Calculated properties

Task: estimate the r²SCAN+rVV10 result for CuHg<sub>2</sub>GaTe<sub>4</sub> (I-42m, #121).
Answer: theoretical density 7.08 g/cm3, E<sub>compound</sub> − E<sub>competing</sub> phases 13 meV per atom and cohesive energy (E<sub>coh</sub>) 2.56 eV/atom

Task: estimate the DFT-r2SCAN result for MnFeGe (Pnma, #62).
Answer: theoretical density 7.62 g/cm3, E<sub>compound</sub> − E<sub>competing</sub> phases -11 meV per atom, cohesive energy (E<sub>coh</sub>) 4.08 eV/atom and D(E<sub>F</sub>) 0.31 per eV per atom

Task: estimate the DFT-r2SCAN result for SrZrN<sub>2</sub> (R-3m, #166).
Answer: theoretical density 5.89 g/cm3, E<sub>compound</sub> − E<sub>competing</sub> phases -85 meV per atom and cohesive energy (E<sub>coh</sub>) 5.82 eV/atom

Q: What does r²SCAN+rVV10 give for AgBeAlTe<sub>3</sub> (P2<sub>1</sub>, #4)?
A: The theoretical density is 5.31 g/cm3, the E<sub>compound</sub> − E<sub>competing</sub> phases is 24 meV per atom and the cohesive energy (E<sub>coh</sub>) is 3.43 eV/atom.

Q: What does DFT-PBEsol give for rooseveltite (bismuth arsenate)?
A: The theoretical density is 7.20 g/cm3 and the E<sub>compound</sub> − E<sub>competing</sub> phases is -128 meV per atom.
In the lab, it shows a density of 6.86 g/cm³ (rooseveltite, monazite type).

Q: What does r²SCAN+rVV10 give for BCN (Pm, #6)?
A: The theoretical density is 2.33 g/cm3, the E<sub>compound</sub> − E<sub>competing</sub> phases is 109 meV per atom and the cohesive energy (E<sub>coh</sub>) is 7.10 eV/atom.
As measured, BCN (hexagonal) has a density of 2.237 g/cm³ (powder, X-ray density, sample 2 of 3, X-ray diffraction).

Task: estimate the DFT-r2SCAN result for PdTa<sub>2</sub>O<sub>7</sub> (C2/c, #15).
Answer: theoretical density 8.39 g/cm3, E<sub>compound</sub> − E<sub>competing</sub> phases 31 meV per atom and cohesive energy (E<sub>coh</sub>) 6.26 eV/atom

Q: What does DFT-r2SCAN give for YHf2Ta4N8 (P2/m)?
A: The theoretical density is 11.79 g/cm3, the cohesive energy (E<sub>coh</sub>) is 7.30 eV/atom and the D(E<sub>F</sub>) is 0.102 per eV per atom.

Task: estimate the DFT-r2SCAN result for InRe<sub>3</sub>N<sub>6</sub> (P6<sub>3</sub>22, #182).
Answer: theoretical density 10.67 g/cm3, E<sub>compound</sub> − E<sub>competing</sub> phases -89 meV per atom and cohesive energy (E<sub>coh</sub>) 5.53 eV/atom

Task: estimate the DFT-r2SCAN result for ScAl<sub>3</sub>O<sub>6</sub> (R3, #146).
Answer: theoretical density 4.00 g/cm3, E<sub>compound</sub> − E<sub>competing</sub> phases 56 meV per atom and cohesive energy (E<sub>coh</sub>) 6.57 eV/atom

Task: estimate the r²SCAN+rVV10 result for Y<sub>4</sub>Bi<sub>2</sub>O (I4/mmm, #139).
Answer: theoretical density 7.45 g/cm3, E<sub>compound</sub> − E<sub>competing</sub> phases 123 meV per atom, cohesive energy (E<sub>coh</sub>) 5.11 eV/atom and D(E<sub>F</sub>) 0.40 per eV per atom

Q: What does r²SCAN+rVV10 give for CsIr<sub>2</sub>P<sub>2</sub> (I4/mmm, #139)?
A: The theoretical density is 8.73 g/cm3, the E<sub>compound</sub> − E<sub>competing</sub> phases is -116 meV per atom, the cohesive energy (E<sub>coh</sub>) is 5.36 eV/atom and the D(E<sub>F</sub>) is 0.22 per eV per atom.

Task: estimate the DFT-r2SCAN result for Sc<sub>3</sub>SiB<sub>5</sub> (Cmcm, #63).
Answer: theoretical density 3.63 g/cm3, E<sub>compound</sub> − E<sub>competing</sub> phases 114 meV per atom, cohesive energy (E<sub>coh</sub>) 6.04 eV/atom and D(E<sub>F</sub>) 0.37 per eV per atom

Q: What does DFT-PBEsol give for BaHfZrOs3PtAl2 (Pmmn)?
A: The theoretical density is 11.85 g/cm3, the E<sub>compound</sub> − E<sub>competing</sub> phases is 54 meV per atom and the D(E<sub>F</sub>) is 0.34 per eV per atom.

Q: What does DFT-r2SCAN give for melilite-type Y<sub>2</sub>Be<sub>2</sub>SiO<sub>7</sub>?
A: The theoretical density is 4.42 g/cm3, the E<sub>compound</sub> − E<sub>competing</sub> phases is -18 meV per atom and the cohesive energy (E<sub>coh</sub>) is 6.81 eV/atom.
Experimentally, Y2Be2SiO7 (P-421m) has a density of 4280 kg/m³, or 4.28 g/cm³.

Q: What does r²SCAN+rVV10 give for Sb<sub>2</sub>SiSe<sub>4</sub> (P4<sub>2</sub>/m, #84)?
A: The theoretical density is 3.92 g/cm3, the E<sub>compound</sub> − E<sub>competing</sub> phases is 74 meV per atom and the cohesive energy (E<sub>coh</sub>) is 3.31 eV/atom.